- triclinic C12H12N4O4Zn (P-1): r2SCAN+rVV10 zinc electric field gradient (V_zz) -2.80 ×10²¹ V/m², quadrupole asymmetry parameter for zinc 0.87, magnitude of C_Q(Zn) 8.26 MHz, highest Zn NQR frequency 2.23 MHz
- Ca3AlN (Pm-3m): r2SCAN meta-GGA calcium electric field gradient (V_zz) -8.40 ×10²¹ V/m², quadrupole asymmetry parameter for calcium 0.00, magnitude of C_Q(Ca) 8.29 MHz, highest Ca NQR frequency 1.78 MHz, aluminum electric field gradient (V_zz) 0.00 ×10²¹ V/m², nitrogen electric field gradient (V_zz) 0.00 ×10²¹ V/m²
- tetragonal ZrTiCoPd (P4mm): r2SCAN meta-GGA palladium electric field gradient (V_zz) -8.14 ×10²¹ V/m², quadrupole asymmetry parameter for palladium 0.00, magnitude of C_Q(Pd) 130 MHz, highest Pd NQR frequency 39.0 MHz
- triclinic Au9InBi2 (P-1): r2SCAN meta-GGA indium electric field gradient (V_zz) -18.7 ×10²¹ V/m², quadrupole asymmetry parameter for indium 0.37, magnitude of C_Q(In) 349 MHz, highest In NQR frequency 57.5 MHz, bismuth electric field gradient (V_zz) 13.8 ×10²¹ V/m², quadrupole asymmetry parameter for bismuth 0.25